reaction Ru(cyclo[CH2CHCHCHCHCH])(cymene)* → Ru(cymene)* + cyclo[CH2CHCHCHCHCH]* on Ru(10-11), cymene: p-cymene by RPBE//rev-vdW-DF2 (remark: this method puts whole depositions too far uphill) → ΔE_r (each adsorbed species calculated separately) -1.51 eV
conversion of adsorbed MoO2I2 and adsorbed zinc into adsorbed MoO2I and adsorbed ZnI on Mo(110) by r2SCAN+rVV10//rev-vdW-DF2 (remark: this method puts whole depositions too far uphill; a bond is so stretched that an adsorbate may be little more than its pieces) → ΔE_r (each adsorbed species calculated separately) -0.02 eV